First-principles data

Cr₁₁FeSi₂₄ [C222] by r2SCAN => incompressibility 211 GPa